First-principles data

Formula & Space group & Method & Calculated band-gap energy [eV] \\
\hline
diphosphorus tetrachloride & P-1, no. 2 & DD-RSH-CAM & 4.82 \\
KFe2Al3Si2O10(OH)2 & P1 & HSE & 3.79 \\